Calculations on MgZnAsF in P3m1 (at 2 GPa) with PBE+D3(BJ)-ATM yield a calculated band gap of 0.43 eV.